lithium trisulfide (space group Cmc2₁); DFT (PBEsol); formation energy -0.74 eV atom⁻¹
FeNiS₂ (space group Fd-3m); DFT (LDA); V/N 12.6 A^3/atom
Ti₂NbCo₈Cu (space group Pmm2); MACE-MPA-0 (machine-learned potential) (remark: without LO-TO splitting); maximum zone-center phonon frequency (no LO-TO splitting) 358 cm-1
CaV2As2 (space group P-3m1), +1.5% biaxial strain in the (0001) plane; PBEsol+SOC; theoretical electronic band gap 0.00 eV
tetragonal PbTiO3 (space group P4mm), -1.2% biaxial strain in the (100) plane; DFT (PBE); theoretical electronic band gap 1.90 eV
cinnabar (mercuric sulfide), biaxially strained by -2% in the (0001) plane; PBE+D3(BJ); electron effective mass m* 0.69 mₑ; vs lab value: unstrained HgS (β, F-43m): electron mass 0.028 m_e
CaMgF₄ (space group Cmcm); DFT (PBE); V/N 13.7 A^3/atom
Y₂ScInN₄ (space group R3m); vdW-DF-C09 (remark: doubtful: it includes the strain energy of another functional's geometry); formation energy -1.70 eV atom⁻¹